Crystal & System & Functional & Remark & Energy change per molecule on reaction of the gas with the uncoated surface (negative if energy is released) [eV] \\
\hline
bare (0001) surface of α-Al₂O₃ & ordered monolayer of the amine C10H6F17N (R-NH2 → RNH2*, R = 1H,1H,2H,2H-perfluorodecyl), 2.04 molecules per nm², 2 per cell & optB88-vdW on rev-vdW-DF2 geometries & not checked against measurements & -3.08 \\
bare Cu(111) surface & ordered monolayer of the phosphonic acid C6H7O3P (R-PO(OH)2 → RPO3* + H2, R = phenyl), 5.21 molecules per nm², 2 per cell & BEEF-vdW on rev-vdW-DF2 geometries & not checked against measurements; includes a rearrangement of the surface; without spin, though the layer may be magnetic & 0.55 \\